Task: estimate the B2GP-PLYP-D3(BJ)//ωB97X-D3(BJ) result for the gas-phase dissociative ionization e⁻ + SiF2(OiPr) → SiF2⁺ + OiPr + 2 e⁻ (remark: not checked against measurements).
Answer: 0 K thermochemical threshold energy 13.65 eV

Task: estimate the ωB97M-V//ωB97X-D3(BJ) result for the gas-phase dissociative electron attachment e⁻ + BMeEt → BMe + C2H5⁻ (remark: not checked against measurements).
Answer: 0 K thermochemical threshold energy 3.20 eV

Task: estimate the B2GP-PLYP-D3(BJ)//ωB97X-D3(BJ) result for the gas-phase dissociative electron attachment e⁻ + Se(vinyl) → Se + C2H3⁻ (remark: not checked against measurements).
Answer: 0 K thermochemical threshold energy 2.56 eV

Task: estimate the r²SCAN-D4//ωB97X-D3(BJ) result for the gas-phase ion-pair formation e⁻ + Al(NEtMe)2 → Al(NEtMe)⁺ + NEtMe⁻ + e⁻ (remark: not checked against measurements).
Answer: 0 K thermochemical threshold energy 9.14 eV